Simulation summary

* BaMgO2 in P4/nmm: rigid-ion Morse (force field) (remark: without LO-TO splitting) top zone-centre optical mode 614 cm-1
* Sr$_2$Pd$_3$In in R$\bar{3}$m: MACE-MPA-0 (machine-learned potential) (remark: without LO-TO splitting) top zone-centre optical mode 186 cm-1
* BaPdCuGa in R3m: PET-OMat-S (machine-learned potential) (remark: without LO-TO splitting) top zone-centre optical mode 195 cm-1
* Sr$_2$AuAl in R3m: PET-OMat-S (machine-learned potential) (remark: without LO-TO splitting) top zone-centre optical mode 244 cm-1
* lithium metathiogermanate in Imm2: PET-OMAD-S (machine-learned potential) (remark: without LO-TO splitting) top zone-centre optical mode 427 cm-1
* wurtzite MgSe in P63mc, +1.5% biaxial strain in the (11-20) plane, other dimensions held: DFT-r2SCAN (remark: without LO-TO splitting) top zone-centre optical mode 286 cm-1
* Ga7PAs5Sb in R3m: DFT-PBEsol (remark: without LO-TO splitting) top zone-centre optical mode 345 cm-1
* FeNbF6 in Fm-3m, +1% biaxial strain in the (001) plane: PET-OMat-S (machine-learned potential) (remark: without LO-TO splitting) top zone-centre optical mode 613 cm-1
* Cd$_3$Zn$_4$Te$_7$ in R3m: Stillinger-Weber (force field) (remark: without LO-TO splitting) top zone-centre optical mode 269 cm-1
* Mg$_3$HgTe$_4$ in P$\bar{4}$3m, at 2 GPa: DFT-r2SCAN (remark: without LO-TO splitting) top zone-centre optical mode 283 cm-1
* LuTaS$_4$ in C2/c, +1.5% uniaxial deformation along [001], cell otherwise fixed: PET-MAD-S 1.6 (machine-learned potential) (remark: without LO-TO splitting) top zone-centre optical mode 434 cm-1
* Hf3Fe2Ni in P4/mmm, +1% uniaxial strain along [100]: MACE-MPA-0 (machine-learned potential) (remark: without LO-TO splitting) top zone-centre optical mode 197 cm-1
* ScLu$_2$AlO$_6$ in C2/m: MACE-MPA-0 (machine-learned potential) (remark: without LO-TO splitting) top zone-centre optical mode 691 cm-1
* Y$_6$SnSiC$_2$ in Fm$\bar{3}$m: DFT-PBEsol (remark: without LO-TO splitting) top zone-centre optical mode 504 cm-1
* Ge$_5$Si$_3$ in R3m, under uniaxial strain of +2.4% in the [11$\bar{2}$0] direction: DFT-r2SCAN (remark: without LO-TO splitting) top zone-centre optical mode 408 cm-1
* HgF in I4/mmm: rVV10 (remark: without LO-TO splitting) top zone-centre optical mode 314 cm-1